First-principles data

PBEsol run on Nb5CoZn4 (space group P4/mmm), in the unit cell of Hf5CoZn4 finished: magnetization M = 0.2 Bohr magnetons per atom